DFT results

Within Meep, on r²SCAN with the gap of HSE06, brannerite-type copper metavanadate [C2/m, No. 12] is found to have a wire-grid extinction ratio at 193 nm of 33.8 dB and a wire-grid transmittance at 193 nm of 26 %.

Within DFT (r2SCAN), L21 AlCu₂Sc(110) surface is found to have a work function of 3.83 eV.